First-principles data

[r2SCAN-D4//ωB97X-D3(BJ)] gas-phase dissociative ionization e⁻ + Hf(vinyl)Cl3 → HfCl3⁺ + C2H3 + 2 e⁻ (remark: not checked against measurements): reaction threshold energy from thermochemistry at 0 K = 11.31 eV
[B2GP-PLYP-D3(BJ)//ωB97X-D3(BJ)] gas-phase dissociative ionization e⁻ + SbMe2(SMe) → SbMe2 + SMe⁺ + 2 e⁻ (remark: not checked against measurements): reaction threshold energy from thermochemistry at 0 K = 11.66 eV
[B2GP-PLYP-D3(BJ)//ωB97X-D3(BJ)] reaction TeO2(OH)(g) + e⁻ → TeO(OH)⁺(g) + O(g) + 2e⁻ (remark: not checked against measurements): reaction threshold energy from thermochemistry at 0 K = 11.00 eV
[ωB97M-V//ωB97X-D3(BJ)] the gas-phase dissociative ionization e⁻ + BeI → Be⁺ + I + 2 e⁻ (remark: not checked against measurements): reaction threshold energy from thermochemistry at 0 K = 11.16 eV
[r2SCAN-D4//ωB97X-D3(BJ)] dissociative electron ionisation of an isolated MoBr2(CO)3 molecule into MoBr2(CO)2⁺, neutral CO and 2 outgoing electrons (remark: not checked against measurements; a ground state's spin is unsure): reaction threshold energy from thermochemistry at 0 K = 9.47 eV
[ωB97M-V//ωB97X-D3(BJ)] gas-phase electron-impact dissociative ionization CH + e⁻ → C⁺ + H + 2e⁻ (remark: not checked against measurements): reaction threshold energy from thermochemistry at 0 K = 14.76 eV
[PBE0-D3(BJ)//ωB97X-D3(BJ)] gas-phase dissociative ionization e⁻ + InCl2(OPh) → InCl2⁺ + OPh + 2 e⁻ (remark: not checked against measurements): reaction threshold energy from thermochemistry at 0 K = 10.20 eV
[B2GP-PLYP-D3(BJ)//ωB97X-D3(BJ)] process e⁻ + W(NH2) → W⁻ + NH2 (DEA, gas phase) (remark: not checked against measurements; a ground state's spin is unsure): reaction threshold energy from thermochemistry at 0 K = 2.95 eV